compound; symmetry; method; result
monoclinic ordered Ta0.25Nb0.75N; No. 15; PBEsol; volume 10.4 Å³ per atom
MgZn4S4Se; Imm2; AM05; formation energy -0.82 eV per atom